Crystal  Case  Functional  Remark  O 1s XPS binding energy shift (initial-state approximation) referenced to the mean of all O sites in the defect-free film [eV]  Defect-induced initial-state shift in the O 1s binding energy of the same atom [eV]
amorphous InGaZnO4 of low density (5.24 g/cm³)  O atom (bonded to 1 In and 2 Zn; to 1 In, 1 Ga and 2 Zn without the defect; 3.46 Å from the defect) at an O vacancy holding one H (charge -1; as H on metal; the missing O was bonded to 1 In, 2 Ga and 1 Zn; nearest metals Zn at 1.6 Å, In at 2.0 Å, Ga at 2.3 Å, In at 3.2 Å and Ga at 3.4 Å)  DFT-r2SCAN  not checked against measurements; a learned potential made the glass; it may ionize in a larger cell; metals trap two of the electrons, and in HSE06 such forms are almost never as stable as charge +1; without the cell's charged background, about 0.2 eV higher per unit of positive charge; with the core hole its sign may differ  -1.03  -0.77